crystal & system & theory & d(Rh–Cl) of the breaking bond [Å] & bond order (Mayer) of the Rh–Cl bond undergoing cleavage & d(Si–H) of the breaking bond [Å] & bond order (Mayer) of the Si–H bond undergoing cleavage & forming Rh–H bond length [Å] & BO_Mayer(Rh–H) of the forming bond \\
\hline
RhHCl2 + SiH4 → RhH2Cl + SiH3Cl ligand-exchange transition state in the gas phase & on the singlet surface & ωB97X-D3(BJ) & 2.31 & 0.67 & 2.24 & 0.11 & 1.49 & 0.81 \\